* tetragonal BiOI in P4/nmm, No. 129: RS-DDH calculated E<sub>gap</sub> 2.2 eV [measured: band gap = 1.89 eV (matlockite (PbFCl type), single crystal, indirect)]
* monoclinic Hf<sub>2</sub>N<sub>2</sub>O in C2/m, No. 12, +2% (001) biaxial strain, out-of-plane dimension fixed: MS2 calculated E<sub>gap</sub> 2.2 eV
* tetragonal Zr<sub>2</sub>LaCd<sub>3</sub> in P4/mmm, No. 123: r2SCAN+rVV10 calculated E<sub>gap</sub> 0.0 eV
* CoPd in Pmma, -1.5% biaxial strain in the (001) plane: vdW-DF calculated E<sub>gap</sub> 0.0 eV [measured: unstrained Pd0.5Co0.5 (alloy): band gap = 0 eV (metallic, no gap)]
* Hf4AlC3 in P63/mmc, +1% biaxial strain in the (11-20) plane: DFT (r2SCAN) calculated E<sub>gap</sub> 0.0 eV
* hexagonal NiMnGe in P6<sub>3</sub>/mmc, No. 194, 90° spin spiral: rVV10 calculated E<sub>gap</sub> 0.0 eV
* monoclinic Pd<sub>2</sub>SrBa<sub>3</sub>O<sub>6</sub> in C2, No. 5: PBEsol+DMFT calculated E<sub>gap</sub> 1.3 eV
* As3Te2S2 in C2/m: DFT (r2SCAN) calculated E<sub>gap</sub> 0.0 eV
* Rb₄KI₅ in Immm: DFT (r2SCAN) calculated E<sub>gap</sub> 4.5 eV
* trigonal BiPbPO<sub>6</sub> in P312, No. 149, constrained to the BaBiPO<sub>6</sub> lattice: CAM-B3LYP calculated E<sub>gap</sub> 5.2 eV
* orthorhombic ZnIr<sub>3</sub>La<sub>4</sub> in Pmm2, No. 25, +4.5% [100] uniaxial strain, lateral dimensions fixed: DFT (PBEsol) calculated E<sub>gap</sub> 0.0 eV
* cubic NiMoNb<sub>2</sub> in Fm-3m, No. 225: hybrid DFT (HSE06) calculated E<sub>gap</sub> 0.0 eV